Computed values

- rearranged form of fluorinated wurtzite ZnO(10-10), with F, recoil ejection of F from the surface, highest-lying F (2 F-Zn bonds to the surface) kicked 25° from the outward normal at a random open azimuth, 1.34 nm² in-plane cell, 0 K: DFT-r2SCAN mean length of its F–Zn bonds with the surface prior to the kick 1.94 angstrom, QTAIM charge of the kicked F atom prior to the kick -0.74 e, pre-recoil average Bader net charge of the zinc atoms bonded to it 1.42 e